| compound | symmetry | method | result |
|---|---|---|---|
| Al11 Ga1 | P6/mmm | DFT (r2SCAN) | interband ε2 (3 eV) 3.9; interband ε2 (5 eV) 0.85 |
| Co1 Ga1 La2 | Cmcm | DFT (r2SCAN) | colour CIELAB (L*) 79; colour CIELAB (a*) 1; colour CIELAB (b*) 1; colour CIELAB (C*) 1 |
| K2MnBr2Cl2 | Immm | r2SCAN+U+rVV10 shifted to the HSE06 gap | onset of direct absorption at 1 per μm 5.11 eV; theoretical onset above band gap 0.45 eV; onset of direct absorption at 10 per μm 5.23 eV; direct absorption at 589 nm 0.00 per μm; efficiency of an ideal solar cell 0.5 μm thick by direct absorption 0.0 % |
| Hf2CuZn16 | R3m | DFT (r2SCAN) | mean Bader basin volume (Hf) 16.6 Å³; mean Bader basin volume (Cu) 14.2 Å³; mean Bader basin volume (Zn) 14.2 Å³ |